We ran DFT-HSE06 on Nb2Pd (No. 140) (ε_biax = -2.4% in the (001) plane, all other strains zero) (remark: without LO-TO splitting) and found that its highest optical phonon frequency at Γ is 323 cm-1.
When BaCrNiAs2 (No. 119) (8 GPa) is calculated with SevenNet-l3i5 (machine-learned potential) (remark: doubtful: it relaxed to a cell whose proportions differ from the given one's by over 8%; without LO-TO splitting), the highest optical phonon frequency at Γ is 249 cm-1.
We ran r²SCAN+D3(BJ) on Ba3MoO6 (No. 12) (remark: without LO-TO splitting) and found that its highest optical phonon frequency at Γ is 766 cm-1.
We ran DFT-PBEsol on rhombohedral LaGaO3 (15 GPa) (remark: without LO-TO splitting) and found that its highest optical phonon frequency at Γ is 789 cm-1.